methylated amorphous SiO2 with 2.8 Si-CH3/nm² and 1.4 OH/nm² (model of SiOCH), reaction O-H* + Ru(EtCp)2 → O-Ru(EtCp)* + EtCpH (Ru(EtCp)2 = bis(ethylcyclopentadienyl)ruthenium) at a full inhibitor layer of butyl(dimethylamino)dimethylsilane (bound by SiMe2(nBu)(NMe2) + H* → SiC6H15* + C2H7N; 0.7 per nm²), 1.45 nm² cell, gas at 10 Pa by transition-state theory on rev-vdW-DF2//r²SCAN+rVV10 (remark: not checked against measurements; one patch of a glass that a learned potential made; the slab may have a lower form; with estimated vibrations) => Arrhenius activation energy of the surface reaction starting from the adsorbed state at 250 °C 2.54 eV, log10(k/s⁻¹) from the adsorbed state at 250 °C -11.3, log10 kr (reverse reaction, kr in s⁻¹) at 250 °C 6.7, Ea for desorption of the gaseous product (Arrhenius, 250 °C) 1.47 eV, log10 of the first-order rate constant for desorption of the gaseous product in s⁻¹ at 250 °C 5.1, log10 of the fraction of impinging molecules that react at 250 °C -26.1
hydroxylated m-ZrO2(-111) with 4.5 × 10¹⁴ bridging OH/cm², reaction OH* + aniline → NHPh* + H2O, 1.33 nm² cell, gas at 10 Pa by transition-state theory on ωB97M-V//r²SCAN+rVV10 (remark: r2SCAN+rVV10 missed its lab check on sticking probabilities; includes a rearrangement of the surface) => Arrhenius activation energy of the surface reaction starting from the adsorbed state at 250 °C 0.40 eV, log10(k/s⁻¹) from the adsorbed state at 250 °C 8.6
clean copper (111) surface, reaction [C4H10N]* + Hf(NMe2)4 → NMe2* + [C4H10N]Hf(NMe2)3 (Hf(NMe2)4 = tetrakis(dimethylamido)hafnium) at a full inhibitor layer of butylamine (bound by BuNH2 → C4H10N* + ½ H2; 6.1 per nm²), less one molecule per cell,, 1.48 nm² cell, gas at 10 Pa by transition-state theory on rev-vdW-DF2//r²SCAN+rVV10 (remark: not checked against measurements; a higher saddle may lie on the way; an inhibitor lifts off the surface, over an unknown barrier; from a constrained structure, not a true saddle; includes a rearrangement of the surface; the top may be a constrained point on the way into the layer; with estimated vibrations) => Arrhenius activation energy of the surface reaction starting from the adsorbed state at 250 °C 1.81 eV, log10(k/s⁻¹) from the adsorbed state at 250 °C -7.5, log10 kr (reverse reaction, kr in s⁻¹) at 250 °C 6.8, log10 of the fraction of impinging molecules that react at 250 °C -22.6
clean tungsten (110) surface, reaction [C5H7O2]* + MoOCl4 → Cl* + [C5H7O2]MoOCl3* at a full inhibitor layer of acetylacetone (enol) (bound by Hacac → C5H7O2* + ½ H2; 2.7 per nm²), 1.48 nm² cell, gas at 10 Pa by transition-state theory on r²SCAN+rVV10 (remark: not checked against measurements; each molecule is taken to wait as the bound ion; from a constrained structure, not a true saddle; other bonds change too; the adsorbed precursor is ionized, so this holds only at about one per cell; the top may be a constrained point on the way into the layer; with estimated vibrations) => Arrhenius activation energy of the surface reaction starting from the adsorbed state at 400 °C 0.61 eV, log10 of the attempt frequency for reaction from the adsorbed state in s⁻¹ at 400 °C 11.8, log10(k/s⁻¹) from the adsorbed state at 400 °C 7.3, log10(forward TOF / s⁻¹) at 400 °C, without the back reaction 4.1
amorphous HfO2 with 6.7 OH/nm², reaction O-H* + HfCp(NMe2)3 → O-Hf(C5H5)(NMe2)2* + HNMe2 (HfCp(NMe2)3 = (cyclopentadienyl)tris(dimethylamido)hafnium) at a full inhibitor layer of bis(dimethylamino)dimethylsilane (bound by SiMe2(NMe2)2 + H* → SiC4H12N* + C2H7N; 1.7 per nm²), less one molecule per cell,, 1.19 nm² cell, gas at 10 Pa by transition-state theory on optB88-vdW//r²SCAN+rVV10 (remark: not checked against measurements; from a constrained structure, not a true saddle; one patch of a glass that a learned potential made; with estimated vibrations) => Arrhenius activation energy of the surface reaction starting from the adsorbed state at 250 °C 0.51 eV, log10(k/s⁻¹) from the adsorbed state at 250 °C 3.2, log10 kr (reverse reaction, kr in s⁻¹) at 250 °C 10.2, log10 of the fraction of impinging molecules that react at 250 °C -0.6
clean molybdenum (110) surface, reaction [C4H9S]* + TaCl5 → Cl* + [C4H9S]TaCl4 at a full inhibitor layer of butanethiol (bound by BuSH → C4H9S* + ½ H2; 5.9 per nm²), 1.54 nm² cell, gas at 10 Pa by transition-state theory on rev-vdW-DF2//r²SCAN+rVV10 (remark: not checked against measurements; an inhibitor lifts off the surface, over an unknown barrier; from a constrained structure, not a true saddle; includes a rearrangement of the surface; the top may be a constrained point on the way into the layer; with estimated vibrations) => Arrhenius activation energy of the surface reaction starting from the adsorbed state at 400 °C 2.14 eV, log10(k/s⁻¹) from the adsorbed state at 400 °C -3.4, log10 kr (reverse reaction, kr in s⁻¹) at 400 °C 10.9, log10 of the fraction of impinging molecules that react at 400 °C -16.4
TiN(111) capped by 1 ML O in the next-layer N positions, with one in three O bearing H, reaction O-H* + Mo(NMe2)4 → O-Mo(NMe2)3* + HNMe2 (Mo(NMe2)4 = tetrakis(dimethylamido)molybdenum), 0.93 nm² cell, gas at 10 Pa by transition-state theory on r²SCAN+rVV10 (remark: this method missed its lab check on sticking probabilities; a lower, reacted state exists; from a constrained structure, not a true saddle; with estimated vibrations) => Arrhenius activation energy of the surface reaction starting from the adsorbed state at 250 °C 0.13 eV, log10 of the attempt frequency for reaction from the adsorbed state in s⁻¹ at 250 °C 9.9, log10(k/s⁻¹) from the adsorbed state at 250 °C 8.6, log10 of the fraction of impinging molecules that react at 250 °C 0.0
Cu2O(100) with 5.6 bridging OH per nm² (a model of copper's native oxide), reaction O-H* + Hf(NMe2)4 → O-Hf(NMe2)3* + HNMe2 (Hf(NMe2)4 = tetrakis(dimethylamido)hafnium) at a full inhibitor layer of 3-hexyne (bound by hexyne + H* → C6H11*; 2.8 per nm²), less one molecule per cell,, 1.43 nm² cell, gas at 10 Pa by transition-state theory on rev-vdW-DF2//r²SCAN+rVV10 (remark: not checked against measurements; with estimated vibrations) => Arrhenius activation energy of the surface reaction starting from the adsorbed state at 250 °C 0.68 eV, log10(k/s⁻¹) from the adsorbed state at 250 °C 2.1, log10 kr (reverse reaction, kr in s⁻¹) at 250 °C 5.2, log10 of the fraction of impinging molecules that react at 250 °C -11.2
β-Si3N4(0001) with 6.0 OH and 6.0 NH per nm², reaction O-H* + hexyne → O-(hexyne·H)* (hexyne = 3-hexyne), 1.50 nm² cell, gas at 10 Pa by transition-state theory on optB88-vdW//r²SCAN+rVV10 (remark: r2SCAN+rVV10 missed its lab check on sticking probabilities; the slab has a lower form) => Arrhenius activation energy of the surface reaction starting from the adsorbed state at 250 °C 1.62 eV, log10(k/s⁻¹) from the adsorbed state at 250 °C -3.0, log10 kr (reverse reaction, kr in s⁻¹) at 250 °C -8.9, log10 of the fraction of impinging molecules that react at 250 °C -13.7
clean ruthenium (0001) surface, reaction HfCl4 → HfCl3* + Cl* at a full inhibitor layer of diethyl sulfide (bound by Et2S → C2H5S* + C2H5*; 2.5 per nm²), 1.57 nm² cell, gas at 10 Pa by transition-state theory on rev-vdW-DF2//r²SCAN+rVV10 (remark: not checked against measurements; the inhibitors move aside, over an unknown barrier; with estimated vibrations) => Arrhenius activation energy of the surface reaction starting from the adsorbed state at 250 °C 0.81 eV, log10(k/s⁻¹) from the adsorbed state at 250 °C 5.3, log10 kr (reverse reaction, kr in s⁻¹) at 250 °C 12.0, log10(forward TOF / s⁻¹) at 250 °C, without the back reaction 4.0
bare Si(100), with buckled dimers (p(2×2)), reaction PH2(tBu) → PH(tBu)* + H* (PH2(tBu) = (tert-butyl)phosphine), 1.18 nm² cell, gas at 10 Pa by transition-state theory on optB88-vdW//r²SCAN+rVV10 (remark: r2SCAN+rVV10 missed its lab check on sticking probabilities; a lower path may exist) => Arrhenius activation energy of the surface reaction starting from the adsorbed state at 250 °C 0.43 eV, log10(k/s⁻¹) from the adsorbed state at 250 °C 8.7, log10 kr (reverse reaction, kr in s⁻¹) at 250 °C 4.3, log10(forward TOF / s⁻¹) at 250 °C, without the back reaction 4.4
amorphous Ta2O5 with 4.7 OH/nm², reaction O-H* + MoF6 → O-MoF5* + HF, 1.27 nm² cell, gas at 10 Pa by transition-state theory on rev-vdW-DF2//r²SCAN+rVV10 (remark: this method missed its lab check on sticking probabilities; a lower path may exist; a proton moves first, over the path's highest saddle; includes a surface proton's move; one patch of a glass that a learned potential made; other bonds change too; the slab has a lower form) => Arrhenius activation energy of the surface reaction starting from the adsorbed state at 250 °C 0.04 eV, log10(k/s⁻¹) from the adsorbed state at 250 °C 12.7
amorphous MoO3 slab with a surface OH density of 4.1 per nm², modeling the native oxide on molybdenum, reaction O-H* + Ru(acac)2(CO)2 → O-Ru(acac)(CO)2* + Hacac (Ru(acac)2(CO)2 = bis(acetylacetonato)dicarbonylruthenium), 1.46 nm² cell, gas at 10 Pa by transition-state theory on HSE06-D3(BJ)//r²SCAN+rVV10 (remark: r2SCAN+rVV10 missed its lab check on sticking probabilities; an upper limit; from a constrained structure, not a true saddle; one patch of a glass that a learned potential made; with estimated vibrations) => Arrhenius activation energy of the surface reaction starting from the adsorbed state at 250 °C 0.91 eV, log10(k/s⁻¹) from the adsorbed state at 250 °C 2.4, log10 of the fraction of impinging molecules that react at 250 °C -6.2
clean platinum (111) surface, reaction [C2H3O2]* + MoCl5 → Cl* + [C2H3O2]MoCl4* at a full inhibitor layer of acetic acid (bound by AcOH → C2H3O2* + ½ H2; 7.2 per nm²), less one molecule per cell,, 1.67 nm² cell, gas at 10 Pa by transition-state theory on r²SCAN+rVV10 (remark: not checked against measurements; each molecule is taken to wait as the bound ion; the adsorbed precursor is ionized, so this holds only at about one per cell; with estimated vibrations) => Arrhenius activation energy of the surface reaction starting from the adsorbed state at 400 °C 1.16 eV, log10 of the attempt frequency for reaction from the adsorbed state in s⁻¹ at 400 °C 11.9, log10(k/s⁻¹) from the adsorbed state at 400 °C 3.2, log10(forward TOF / s⁻¹) at 400 °C, without the back reaction 1.6
amorphous Al2O3 with 7.2 OH/nm², reaction O-H* + MoCl5 → O-MoCl4* + HCl at a full inhibitor layer of HCOOH (bound by HCOOH + OH* → CHO2* + H2O; 4.5 per nm²), less one molecule per cell,, 1.11 nm² cell, gas at 10 Pa by transition-state theory on rev-vdW-DF2//r²SCAN+rVV10 (remark: not checked against measurements; one patch of a glass that a learned potential made; the slab has a lower form; with estimated vibrations) => Arrhenius activation energy of the surface reaction starting from the adsorbed state at 400 °C 2.03 eV, log10(k/s⁻¹) from the adsorbed state at 400 °C -2.0, log10 kr (reverse reaction, kr in s⁻¹) at 400 °C 5.5, log10 of the fraction of impinging molecules that react at 400 °C -9.8